DFT results

With DFT-r2SCAN, we obtain for Mg6SSe5 (Cm) (remark: doubtful) an orientationally averaged effective hole mass (harmonic average) of 0.604 mₑ.
With DFT-PBE, we obtain for monoclinic Cd4K3CsSb4 (#10) (remark: doubtful) a unit cell dimension a of 8.481 Å.
With rev-vdW-DF2, we obtain for a nanosheet of GaSe a VBM depth below vacuum of 6.03 eV.
Calculations on a nanosheet of WS2 (two layers, parallel, S over S) with rev-vdW-DF2 yield a VBM depth below vacuum of 5.64 eV.